## Mg2Si (space group P63/mmc)
r²SCAN+rVV10 results
density of states within about 0.2 eV of the Fermi level: 0.374 states/eV per atom

## Lu2C3N6 (space group C2/m)
r²SCAN results
shear modulus (Hill average): 51.34 GPa
Young's modulus (Hill average): 134.7 GPa
Poisson's ratio (Hill average): 0.312
longitudinal speed of sound in a polycrystal: 5.662 km/s
transverse speed of sound in a polycrystal: 2.958 km/s